Calculated properties

We ran DFT (LDA) on Br1 H1 Tl1 (Immm) (remark: doubtful: it includes the strain energy of another functional's geometry) and found that its formation energy from the elements is -0.61 eV/atom.
We ran rSCAN on N1 Ti1 Zr1 (Cmmm) (remark: doubtful: it includes the strain energy of another functional's geometry) and found that its formation energy from the elements is -1.43 eV/atom.
We ran MACE-MPA-0 (machine-learned potential) on Al1 As1 Ga1 In2 Sb3 (P1) and found that its formation energy from the elements is -0.18 eV/atom.
When B1 Ba2 O6 Ru1 (Fm-3m) is calculated with rSCAN (remark: not the ground state; doubtful: it includes the strain energy of another functional's geometry), the formation energy from the elements is -1.82 eV/atom.
We ran hybrid DFT (HSE06) on La1 N3 W1 (Pm) (remark: doubtful: it includes the strain energy of another functional's geometry) and found that its formation energy from the elements is -1.01 eV/atom.
When BaSr2Ca3Si2Cl4 (C2) is calculated with DFT (r2SCAN), the formation energy from the elements is -1.61 eV/atom.
When Cl6 In1 Mg1 Rb1 (P312) is calculated with r²SCAN+rVV10, the formation energy from the elements is -1.93 eV/atom.
We ran rSCAN on PtGaGe (F-43m) and found that its formation energy from the elements is -0.49 eV/atom.